Calculations on the reaction NH3(g) + H* → NH2* + H2(g) (exchange with a surface group; the molecule's H atom bonds to the surface group's H atom, and the rest of the molecule stays on the surface) at a surface Al atom on otherwise unpassivated AlN(10-10) surface (1.23 nm² cell) with r2SCAN+rVV10 (remark: not checked against measurements; a higher saddle may lie on the way; the barrier may be largely the molecule's release from another site; the saddle covers only a later part of the step; the saddle covers only part of the step; the saddle may be that of another motion) yield a barrier for the back reaction of the adsorbed products of 0.04 eV.
Calculations on Pt_Mg in magnesium oxide (space group Fm-3m) (net spin 1 μB at charge +1 and 2 μB at charge 0) with DD-r2SCAN (remark: the carrier changes its orbital on the way; such barriers missed their lab check, and real ones can be far lower) yield a classical thermal barrier for electron capture from the 1D configuration-coordinate model, starting charge state +1 of 0.85 eV, a Marcus activation energy for electron capture by the defect in charge state +1 of 0.97 eV and a Marcus barrier for hole capture in charge state 0 of 0.74 eV.
Calculations on an O atom (bonded to 2 Ga and 1 Zn; 2.99 Å from the defect) at an O vacancy holding one H (charge +1; as H on metal; the missing O was bonded to 1 Ga and 3 Zn; nearest metals Ga at 1.8 Å, Zn at 2.3 Å, Zn at 2.4 Å, Zn at 2.5 Å and Zn at 3.6 Å) in amorphous Ga-Zn oxide (Ga:Zn = 1:2) with r2SCAN (remark: not checked against measurements; a learned potential made the glass; without the cell's charged background, about 0.2 eV higher per unit of positive charge; with the core hole its sign may differ) yield an O 1s binding energy shift without final-state effects, relative to the O average in the defect-free film of 0.42 eV and an O 1s binding energy shift without final-state effects, relative to the same atom in the absence of the defect of -0.10 eV.
Calculations on a Zn atom (bonded to 4 O; 2.75 Å from the defect) at an O vacancy holding one H (charge -1; as H on metal; the missing O was bonded to 3 In and 1 Zn; nearest metals In at 1.6 Å, In at 2.0 Å, Zn at 2.3 Å, In at 2.7 Å and In at 3.6 Å) in amorphous In-Zn mixed oxide with a molar In-to-Zn ratio of 1:3 with LAK on r2SCAN geometries (remark: such values missed their lab check; a learned potential made the glass; it may ionize in a larger cell; metals trap two of the electrons, and in HSE06 such forms are almost never as stable as charge +1) yield a QCC C_Q for Zn-67 of 32.6 MHz.
Calculations on Ge on Zr's site next to Hf on Zr's site in monoclinic ZrO2 (space group P21/c) (charge 0, atom: O with 1 Ge at 1.86 Å, 1 Zr at 2.08 Å and 1 Hf at 2.17 Å, 1.9 Å from the defect) with PBEsol ΔSCF on r2SCAN geometries (remark: such values missed their lab check) yield an O 1s BE shift referenced to the same crystallographic site in the pristine host of 0.30 eV and a ΔEB(O 1s) relative to the perfect-crystal O site average of 0.07 eV.
With r2SCAN+rVV10, we obtain for the band of the rock of CH3 bonded to C (mixed with the C-C stretch of CH3 bonded to C; the 2nd highest in wavenumber of 3 such; one mode per cell) at the reacting site after the step O-H* + SiMe3(OEt) → O-SiMe2(OEt)* + CH4 on (101) surface of α-cristobalite SiO2 with 4.9 Q³ silanols/nm² (1.6 nm² cell) (remark: the product may have lower forms) a relative contribution of the named vibration to the band of 47 %.
With PBEsol ΔSCF on r2SCAN+rVV10 geometries, we obtain for a surface Ge atom (bonded to H and 3 Ge; 0.5 Å below the adsorbate-free surface's top heavy atom) beside the adsorbed product of the step H2O → OH* + H* (H2O dissociates at a bond to H) on Ge(100)-p(2×2) (clean, buckled dimers) (coverage 0.78 per nm²) (remark: a 3p hole stands in for the 3d one; the product may have lower forms) a Ge 3d5/2 binding energy (referenced to the vacuum level of the adsorbate-free surface, calibrated to one measured line) of 33.84 eV and a Ge 3d5/2 chemical shift referenced to the substrate's own Ge 3d5/2 line of 0.01 eV.
Calculations on O-substituted 4H-SiC (P63mc, 2.78% of Si atoms replaced, dopant density 1.3×10²¹ cm⁻³) (periodic array of neutral dopants, site beside 4 C (hexagonal), at the undoped r2SCAN lattice, site symmetry m, no spin-orbit coupling) with r2SCAN (remark: not checked against measurements; another form is close in energy, and other methods may prefer it) yield a ΔE_VBM (doped minus undoped, host cores aligned) of 0.057 eV, a VBM spectral weight of 82 %, a VBM weight on O of 7.0 %, a minority-minus-majority spin splitting of the valence band maximum (VBM) of 0.043 eV, a doping-induced conduction band edge shift (aligned at the host cores) of 0.172 eV and a band-unfolding weight of the CBM state of 89 %.
With HSE06, we obtain for Pd_Ti in tetragonal barium titanate (space group P4mm) (with the pure elements as reservoirs) (remark: the perfect host is probably unstable at 0 K; a hybrid suits this metal reservoir poorly; not checked against measurements) an energy of defect formation with the Fermi level at the gap centre of 9.17 eV, a preferred defect charge q with the electron chemical potential at mid-gap of -1 e, a formation energy (charge 0, Fermi level at VBM) of 9.29 eV, a formation energy (charge -1, Fermi level at VBM) of 10.84 eV and a formation energy (charge -2, Fermi level at VBM) of 12.55 eV.
With LDA, we obtain for vacancy-compensated Y-doped Pca2₁ Hf0.5Zr0.5O2, Y on 12.5% of cation sites and vacancies on 3.12% of O sites (clamped to the polar phase's (111) plane at 0% biaxial strain, in its own lowest orientation, one quasi-random Hf14Zr14Y4O62 cell) (remark: not checked against measurements) an energy difference from the polar Pca2_1 film, E − E_film(Pca2_1) of 0.0 meV per formula unit.
With TASK on r2SCAN geometries, we obtain for MgZnO2 (Pmc21) with 12.5% of the Zn sites occupied by Zr (2.6×10²¹ cm⁻³) (ordered alloy, periodic array of neutral dopants, at the undoped r2SCAN lattice, no spin-orbit coupling) (remark: not checked against measurements; the host is distorted throughout the cell; the valence band edge is ill-defined) a calculated mean energy of the in-gap impurity band above the valence band maximum of 1.98 eV, a calculated lower edge of the impurity band (IB) in the bandgap relative to EV of 1.57 eV, a calculated in-gap impurity band top (VBM = 0) of 2.17 eV, a fractional occupation of the impurity band in the band gap of 100 %, a dopant (Zr) contribution to the in-gap defect band of 2 % and a degree of localisation of the in-gap impurity band on the atoms neighbouring Zr of 2 %.
Calculations on the aqueous [La(H3SiO4)2(H2O)6]⁺ ion (square antiprismatic, singlet, ligand bound by 2 O, protonated at O ×6; ligand, in any protonation state: silicate) with B3LYP-D4/C-PCM with no outer waters yield an O–H bond length of the H with the most positive partial charge of 0.970 Å, a ZPE of 625.7 kJ mol⁻¹ and a ligancy of La of 8.
With DD-r2SCAN, we obtain for Sn_As in ZB gallium arsenide (net spin 1 μB at charge 0 and 0 μB at charge -1) (remark: such barriers missed their lab check, and real ones can be far lower) a classical thermal barrier for electron capture from the 1D configuration-coordinate model, starting charge state 0 of 0.84 eV.
Calculations on ZnS (space group F-43m) (in tension along [100], other stresses relaxed) with r2SCAN (remark: past the first instability in r2SCAN) yield a true tensile stress at 47.5% strain of 31.9 GPa, a true tensile stress at 50% strain of 32.2 GPa, a true tensile stress at 52.5% strain of 32.1 GPa, a true tensile stress at 55% strain of 31.8 GPa and a true tensile stress at 57.5% strain of 31.0 GPa.
With PBEsol on rescaled r2SCAN geometries, we obtain for a suspended (110)-oriented film, 0.64 nm in thickness, of hafnium nitride (space group Fm-3m) (4 atomic layers) (remark: not checked against measurements) an E − E_bulk per atom at 0 K of 0.692 eV atom⁻¹ and an effective surface energy γ_eff at 0 K (excess energy per nominal area) of 3.12 J/m^2.
Calculations on the layered Ruddlesden-Popper perovskite Sr5Hf4O13 (stress-free, space group Cmc21, the ideal Ruddlesden-Popper cell's axes a ≤ b) with PBEsol on r2SCAN+rVV10 geometries (remark: not checked against measurements) yield a mean O Born charge Z* parallel to a of -2.70 e, a mean O BEC along b of -2.70 e and a mean cc component of the Born effective charge tensor of O of -2.66 e.